{"formula": "MgHgSn2P4", "sg": "I-4", "xc": "G0W0 from r2SCAN (with r2SCAN's spin-orbit coupling added)", "theoretical lowest direct G₀W₀ quasiparticle gap including SOC [eV]": 1.30, "theoretical offset of the smallest direct gap above the band gap in G0W0 with SOC [eV]": 0.00}